A bismuth dopant on a lead site (site 4 of 7) in Pb$_{7}$S$_{3}$SeTe$_{3}$ (Cm) (1/21 substitution) was studied in PBEsol, where its calculated occupied-unoccupied gap equals 0.000 eV and its calculated max. energy gap near E$_{F}$ equals 0.244 eV.
Within HSE06, a strontium dopant on a terbium site in KTbS$_{2}$ (R$\bar{3}$m) (1/7 substitution) is found to have a calculated occupied-unoccupied gap of 0.000 eV, a M$_{tot}$ per cell of 35 μB and a maximum local spin moment of 5.901 μB.